{"formula": "C₃₂H₂₈Cl₄CuN₆O₂", "sg": "P1̄, no. 2", "xc": "r2SCAN+rVV10", "H–C nearest-neighbor distance [angstrom]": 1.08, "nearest-neighbour N–N distance [angstrom]": 1.31, "N–C nearest-neighbor distance [angstrom]": 1.35, "C–O nearest-neighbor distance [angstrom]": 1.36, "nearest-neighbour C–C distance [angstrom]": 1.37, "C–Cl nearest-neighbor distance [angstrom]": 1.74}
{"formula": "Cs₃HBr₂", "sg": "P3̄m1, no. 164", "xc": "r2SCAN+rVV10", "mean atomic volume [Å³ per atom]": 41.6}
{"formula": "BaMgRu2Ge2", "sg": "P4mm", "xc": "DFT (r2SCAN)", "reflectivity (450 nm) [%]": 40, "reflectivity (550 nm) [%]": 42, "reflectivity (633 nm) [%]": 41, "reflectivity (650 nm) [%]": 40}
{"formula": "Rb2HfW3O12", "sg": "R-3m", "xc": "r2SCAN shifted to the HSE06 gap", "energy at which direct absorption first reaches 1 per micrometre [eV]": 4.14, "theoretical optical absorption onset relative to E_g [eV]": 0.17, "energy at which direct absorption first reaches 10 per micrometre [eV]": 4.66, "direct absorption coefficient at 589 nm [per μm]": 0.00, "ideal solar cell efficiency for a 0.5 μm thick absorber with direct absorption only [%]": 0.0}
{"formula": "BaPd6As2", "sg": "P4/mmm", "xc": "DFT (r2SCAN)", "formation energy from the elements [eV atom⁻¹]": -0.51}
{"formula": "Nd₄PrN₅", "sg": "I4, no. 79", "xc": "hybrid DFT (HSE06)", "remark": "4f levels left out", "theoretical E_gap [eV]": 0.64}
{"formula": "V₂Sr₅N₆", "sg": "C2/c, no. 15", "xc": "r2SCAN with spin–orbit coupling", "spin splitting of the valence band [meV]": 0.00, "valence-band linear Rashba/Dresselhaus spin-splitting coefficient [eV Å]": 0.00, "SOC-induced conduction-band spin splitting [meV]": 0.00, "conduction band spin splitting parameter α_c [eV Å]": 0.00}
{"formula": "Ni₇P₆O₂₄", "sg": "P1̄, no. 2", "xc": "r2SCAN+U", "per-atom electron population of the occupied Ni(3d) states": 8.1, "centre of gravity of the occupied Ni 3d states with respect to the Fermi energy [eV]": -2.91, "per-atom electron population of the occupied P(3p) states": 1.0, "centre of gravity of the occupied P 3p states with respect to the Fermi energy [eV]": -5.44, "per-atom electron population of the occupied O(2p) states": 5.0, "centre of gravity of the occupied O 2p states with respect to the Fermi energy [eV]": -3.36}
{"formula": "Ni₂LaSi₂N", "sg": "I4/mmm, no. 139", "xc": "DFT (r2SCAN)", "worst-axis resistivity scaling figure of merit ρ_0 × λ [×10⁻¹⁶ Ω m²]": 21.8}
{"formula": "CsYbAlSe3", "sg": "Cmcm", "xc": "r2SCAN+rVV10", "absorption cross section per unit volume of a small sphere in water from 400 to 700 nm [μm²/μm³]": 3.3, "absorption cross section per unit volume of a small sphere in water from 700 to 1350 nm [μm²/μm³]": 3.3}
{"formula": "FeNi6Pd2", "sg": "C2/m", "xc": "DFT (r2SCAN)", "total magnetic moment per atom [μ_B/atom]": 0.91}
{"formula": "Pt₂MgSi", "sg": "Cmcm, no. 63", "xc": "DFT (r2SCAN)", "Pt 5d partial density of states at the Fermi level per eV per Pt atom": 0.14, "Si 3p partial density of states at the Fermi level per eV per Si atom": 0.25}